Computed values

[a collision-limit estimate on ωB97M(2)//PBE0-D3(BJ)] gas-phase reaction GaMe2(NHEt) → GaMe2 + NHEt (remark: not checked against measurements): upper bound on log10(k∞/s⁻¹) at 200 °C = -21.7, upper bound on log10(k∞/s⁻¹) at 300 °C = -14.5, upper bound on log10(k∞/s⁻¹) at 400 °C = -9.5
[a collision-limit estimate on ωB97M(2)//PBE0-D3(BJ)] gas-phase reaction Rh(thd)(C2H4)2 → Rh(C2H4)2 + thd, thd: 2,2,6,6-tetramethyl-3,5-heptanedionato (remark: not checked against measurements): upper bound on log10(k∞/s⁻¹) at 200 °C = -22.3, upper bound on log10(k∞/s⁻¹) at 300 °C = -14.5, upper bound on log10(k∞/s⁻¹) at 400 °C = -9.1
[a collision-limit estimate on ωB97M(2)//PBE0-D3(BJ)] gas-phase reaction [PbMe2]2 → 2 PbMe2 (remark: not checked against measurements): upper bound on log10(k∞/s⁻¹) at 200 °C = 11.8, upper bound on log10(k∞/s⁻¹) at 300 °C = 12.9
[a collision-limit estimate on PBE0-D3(BJ)] gas-phase reaction NbF → Nb + F (remark: not checked against measurements; spin-orbit coupling is treated only roughly): upper bound on log10(k∞/s⁻¹) at 200 °C = -45.4, upper bound on log10(k∞/s⁻¹) at 300 °C = -34.8, upper bound on log10(k∞/s⁻¹) at 400 °C = -27.4
[a collision-limit estimate on PBE0-D3(BJ)] gas-phase reaction Zr(iPr)4 → Zr(iPr)3 + iPr (remark: not checked against measurements): upper bound on log10(k∞/s⁻¹) at 200 °C = -9.0, upper bound on log10(k∞/s⁻¹) at 300 °C = -4.0, upper bound on log10(k∞/s⁻¹) at 400 °C = -0.4
[a collision-limit estimate on ωB97M(2)//PBE0-D3(BJ)] gas-phase reaction In(CH2Ph)Cl2 → InCl2 + CH2Ph (remark: not checked against measurements): upper bound on log10(k∞/s⁻¹) at 200 °C = -4.8, upper bound on log10(k∞/s⁻¹) at 300 °C = -0.6, upper bound on log10(k∞/s⁻¹) at 400 °C = 2.4
[a collision-limit estimate on CCSD(T)//PBE0-D3(BJ)] gas-phase reaction Ti(MeCp)Me3 → Ti(MeCp)Me2 + Me (remark: not checked against measurements): upper bound on log10(k∞/s⁻¹) at 200 °C = -7.8, upper bound on log10(k∞/s⁻¹) at 300 °C = -3.3, upper bound on log10(k∞/s⁻¹) at 400 °C = 0.0
[a collision-limit estimate on ωB97M(2)//PBE0-D3(BJ)] gas-phase reaction V(iBu)Cl3 → VCl3 + iBu (remark: not checked against measurements): upper bound on log10(k∞/s⁻¹) at 200 °C = -1.4, upper bound on log10(k∞/s⁻¹) at 300 °C = 2.3, upper bound on log10(k∞/s⁻¹) at 400 °C = 5.0
[a collision-limit estimate on r²SCAN-D4//PBE0-D3(BJ)] gas-phase reaction SePhCl → SeCl + Ph (remark: not checked against measurements): upper bound on log10(k∞/s⁻¹) at 200 °C = -13.2, upper bound on log10(k∞/s⁻¹) at 300 °C = -7.7, upper bound on log10(k∞/s⁻¹) at 400 °C = -3.8
[a collision-limit estimate on ωB97M(2)//PBE0-D3(BJ)] the gas-phase reaction TeH(NiPr2) → TeH + NiPr2 (remark: not checked against measurements; spin-orbit coupling is treated only roughly): upper bound on log10(k∞/s⁻¹) at 200 °C = -0.2, upper bound on log10(k∞/s⁻¹) at 300 °C = 3.0, upper bound on log10(k∞/s⁻¹) at 400 °C = 5.2
[a collision-limit estimate on ωB97M(2)//PBE0-D3(BJ)] gas-phase reaction Sn(thd)2 → Sn(thd) + thd, thd: 2,2,6,6-tetramethyl-3,5-heptanedionato (remark: not checked against measurements): upper bound on log10(k∞/s⁻¹) at 200 °C = -19.8, upper bound on log10(k∞/s⁻¹) at 300 °C = -12.5, upper bound on log10(k∞/s⁻¹) at 400 °C = -7.4
[a collision-limit estimate on ωB97M-V//PBE0-D3(BJ)] gas-phase reaction InH(NMe2)2 → InH(NMe2) + NMe2 (remark: not checked against measurements): upper bound on log10(k∞/s⁻¹) at 200 °C = -7.5, upper bound on log10(k∞/s⁻¹) at 300 °C = -2.7, upper bound on log10(k∞/s⁻¹) at 400 °C = 0.6